Simulation summary

We ran B3LYP-D4/C-PCM with no outer waters on [WO2(C4H4O6)(OH)]⁻ in aqueous solution (distorted octahedral, singlet, ligand bound by 1 alcohol O and 2 carboxyl O, protonated at alcohol O and carboxyl O; ligand, in any protonation state: L-tartrate) and found that its bond length from W to the ligand's alcohol O is 1.958 Å, its smallest bond length r(W–O) to a ligand carboxyl group is 2.197 Å, its length of the longest tungsten–carboxyl oxygen bond is 2.554 Å, its shortest bond length from W to oxo is 1.738 Å, its longest bond length from W to oxo is 1.746 Å and its d(W–OH) is 1.927 Å.
When aqueous [WO(C6H6O7)(OH)2] (distorted octahedral, singlet, ligand bound by 1 alcohol O and 2 carboxyl O, protonated at carboxyl O ×2; ligand, in any protonation state: citrate) is calculated with B3LYP-D4/C-PCM with no outer waters, the bond length from W to the ligand's alcohol O is 1.926 Å, the smallest bond length r(W–O) to a ligand carboxyl group is 2.061 Å, the length of the longest tungsten–carboxyl oxygen bond is 2.404 Å, the W–O distance (terminal oxo) is 1.711 Å and the d(W–OH) is 1.890 Å.